Simulation summary

| crystal | symmetry | functional | remark | E_form [eV per atom] |
|---|---|---|---|---|
| Hf2TiTaO8 | P2/m, monoclinic | LAK | doubtful: it includes the strain energy of another functional's geometry | -3.54 |
| AuCuSn8 | C222, orthorhombic | PBE | - | -0.03 |